| Compound | Method | Internal C-H bond length of the adsorbate [Å] | Internal C-Si bond length of the adsorbate [Å] | Maximum Si-F bond length within the adsorbate [Å] |
|---|---|---|---|---|
| SiF3CH3 on a NiSi(010) surface terminated by both Ni and Si atoms (indexed with b < a < c) | rev-vdW-DF2 | 1.10 | 1.83 | 1.60 |